## Hg2Zn4S2Te3Se [Cm]
PBEsol results
energy of formation: -0.38 eV/atom

## tetragonal V₃Rh₂ [I4/mmm, #139]
HSE06 results
remark: doubtful: it includes the strain energy of another functional's geometry
energy of formation: -0.38 eV/atom

## Ti5Co6Cu [Immm]
r²SCAN results
energy of formation: -0.25 eV/atom

## CrCo5 [C2/m]
PBEsol results
remark: doubtful
energy of formation: 0.04 eV/atom

## AlIn4As2Sb3 [Cm]
vdW-DF2 results
remark: doubtful: it includes the strain energy of another functional's geometry
energy of formation: -0.15 eV/atom

## Nb3WC4 [Fmm2]
r²SCAN results
energy of formation: -0.24 eV/atom

## BaIn6Ga2 [P4/mmm]
MACE-MPA-0 (machine-learned potential) results
remark: doubtful: it relaxed to a cell whose proportions differ from the given one's by over 8%
energy of formation: -0.18 eV/atom

## Ba5Se4Te [I4/m]
LAK results
remark: doubtful: it includes the strain energy of another functional's geometry
energy of formation: -2.24 eV/atom

## rhombohedral In₂Ga₂BAs₅ [R3m, #160]
PBEsol results
energy of formation: -0.02 eV/atom

## orthorhombic CaAg₂GeF₈ [Cmmm, #65]
r²SCAN results
energy of formation: -2.52 eV/atom

## monoclinic Ag₂CdSnS₃Se [Cm, #8]
PET-OMat-S+D3(BJ) (machine-learned potential) results
energy of formation: -0.37 eV/atom

## rhombohedral CoCu₂Al [R3m, #160]
PET-OMat-S (machine-learned potential) results
energy of formation: -0.02 eV/atom